Computed values

## CaRhIn5 in P4/mmm
r2SCAN results
phonon-limited resistivity at 300 K along the best direction: 14.85 μΩ cm
ratio of the highest to the lowest resistivity by direction: 1.29
phonon-limited resistivity at 77 K by Ziman's formula in r2SCAN: 3.23 μΩ cm
rise of the phonon-limited resistivity with temperature at 300 K in r2SCAN: 0.35 % per K
Drude lifetime of the electrons at 300 K in r2SCAN: 12.0 fs
plasma energy in r2SCAN: 5.03 eV

## Li2AuIn2 in I41/amd
r2SCAN results
phonon-limited resistivity at 300 K along the best direction: 14.04 μΩ cm

## CaAg in Cmcm
r2SCAN results
phonon-limited resistivity at 300 K along the best direction: 7.42 μΩ cm
ratio of the highest to the lowest resistivity by direction: 2.03
phonon-limited resistivity at 77 K by Ziman's formula in r2SCAN: 2.19 μΩ cm
rise of the phonon-limited resistivity with temperature at 300 K in r2SCAN: 0.35 % per K
Drude lifetime of the electrons at 300 K in r2SCAN: 17.5 fs
plasma energy in r2SCAN: 5.06 eV

## ScNiZnAl in F-43m
PBEsol results
phonon-limited resistivity at 300 K along the best direction: 24.51 μΩ cm
ratio of the highest to the lowest resistivity by direction: 1.00
resistivity at 300 K of a square wire 8 nm wide: 34.2 μΩ cm

## Hf2SnB3 in P-6m2
r2SCAN results
phonon-limited resistivity at 300 K along the best direction: 9.33 μΩ cm
ratio of the highest to the lowest resistivity by direction: 6.65
phonon-limited resistivity at 77 K by Ziman's formula in r2SCAN: 1.97 μΩ cm
rise of the phonon-limited resistivity with temperature at 300 K in r2SCAN: 0.40 % per K
Drude lifetime of the electrons at 300 K in r2SCAN: 24.8 fs
plasma energy in r2SCAN: 3.90 eV

## Sr2BeGa2Si in P-6m2
r2SCAN results
phonon-limited resistivity at 300 K along the best direction: 29.61 μΩ cm
ratio of the highest to the lowest resistivity by direction: 2.71
phonon-limited resistivity at 77 K by Ziman's formula in r2SCAN: 6.56 μΩ cm
rise of the phonon-limited resistivity with temperature at 300 K in r2SCAN: 0.361 % per K
Drude lifetime of the electrons at 300 K in r2SCAN: 13.9 fs
plasma energy in r2SCAN: 3.06 eV

## BaPt3Al2 in P6/mmm
PBEsol results
phonon-limited resistivity at 300 K along the best direction: 7.80 μΩ cm
ratio of the highest to the lowest resistivity by direction: 3.96
phonon-limited resistivity at 77 K by Ziman's formula: 3.08 μΩ cm
rise of the phonon-limited resistivity with temperature at 300 K: 0.35 % per K
Drude lifetime of the electrons at 300 K: 10.4 fs
plasma energy in PBEsol: 5.49 eV

## LiPt2Al in P4/mmm
PBEsol results
phonon-limited resistivity at 300 K along the best direction: 3.52 μΩ cm
ratio of the highest to the lowest resistivity by direction: 1.43
resistivity at 300 K of a square wire 8 nm wide: 11.0 μΩ cm

## Zr2NSe in P6_3/mmc
PBEsol results
phonon-limited resistivity at 300 K along the best direction: 18.55 μΩ cm
ratio of the highest to the lowest resistivity by direction: 1.63
phonon-limited resistivity at 77 K by Ziman's formula: 2.33 μΩ cm
rise of the phonon-limited resistivity with temperature at 300 K: 0.40 % per K
Drude lifetime of the electrons at 300 K: 9.4 fs
plasma energy in PBEsol: 4.95 eV

## BaAg2Ge2 in I4/mmm
PBEsol results
phonon-limited resistivity at 300 K along the best direction: 9.98 μΩ cm
ratio of the highest to the lowest resistivity by direction: 2.00
phonon-limited resistivity at 77 K by Ziman's formula: 2.89 μΩ cm
rise of the phonon-limited resistivity with temperature at 300 K: 0.349 % per K
Drude lifetime of the electrons at 300 K: 11.6 fs
plasma energy in PBEsol: 5.31 eV

## Li2PtP in R-3m
r2SCAN results
phonon-limited resistivity at 300 K along the best direction: 13.91 μΩ cm
ratio of the highest to the lowest resistivity by direction: 23.45
phonon-limited resistivity at 77 K by Ziman's formula in r2SCAN: 3.50 μΩ cm
rise of the phonon-limited resistivity with temperature at 300 K in r2SCAN: 0.368 % per K
Drude lifetime of the electrons at 300 K in r2SCAN: 6.9 fs
plasma energy in r2SCAN: 5.89 eV

## Ca4LaN3 in R-3m
PBEsol results
phonon-limited resistivity at 300 K along the best direction: 12.02 μΩ cm
ratio of the highest to the lowest resistivity by direction: 37.06
phonon-limited resistivity at 77 K by Ziman's formula: 1.76 μΩ cm
rise of the phonon-limited resistivity with temperature at 300 K: 0.40 % per K
Drude lifetime of the electrons at 300 K: 51.5 fs
plasma energy in PBEsol: 2.31 eV